## cubic InP in F-43m, indium–phosphorus divacancy (Va_In–Va_P), charge -1, spin 1/2, about C3v symmetry, nucleus: In with 4 P at 2.56 to 2.58 Å, 4.01 Å from the atom with the most spin, mean of 6 alike
HSE results
remark: this charge is never the stable one; the isotropic part lacks core polarization
smallest-magnitude principal value of the ¹¹⁵In hyperfine tensor: 35.0 MHz
intermediate-magnitude principal value of the ¹¹⁵In hyperfine tensor: 35.7 MHz
largest-magnitude principal component of the indium-115 hyperfine interaction: 42.4 MHz

## InGaZnO4 in P2/m, Zn on Ga's site, Ga and Zn ordered in rows, charge +1, spin 1, about Cs symmetry, nucleus: In with 6 O at 2.16 to 2.23 Å, 4.68 Å from the atom with the most spin
HSE results
remark: the isotropic part lacks core polarization
smallest-magnitude principal value of the ¹¹⁵In hyperfine tensor: -10.3 MHz
intermediate-magnitude principal value of the ¹¹⁵In hyperfine tensor: -10.8 MHz
largest-magnitude principal component of the indium-115 hyperfine interaction: -11.1 MHz